Simulation summary

Formula; Symmetry; Case; Theory; Remark; Highest-frequency Γ mode without LO–TO splitting [1/cm]
Zn₃S₂Te; P3m1; -; DFT-PBEsol; without LO-TO splitting; 328
Ti2AlRh; P4/mmm; -; DFT-PBEsol; without LO-TO splitting; 362
MoZn₂Al; P4/mmm; sheared by +4.5% between the [100] and [001] axes; PET-OMAD-S (machine-learned potential); without LO-TO splitting; 342
ScGaAlN3; P3m1; -; PET-MAD-S 1.6 (machine-learned potential); without LO-TO splitting; 741